monoclinic zirconium oxide, Cd_Zr, chemical potentials referenced to the elemental phases
functional: HSE
remark: a hybrid suits this metal reservoir poorly; not checked against measurements
formation energy for E_F in the middle of the band gap: 8.48 eV
thermodynamically stable charge state at E_F = E_VBM + E_g/2: -2 e
E_f(q = 0, E_F = E_VBM): 11.16 eV
E_f(q = -2, E_F = E_VBM): 13.74 eV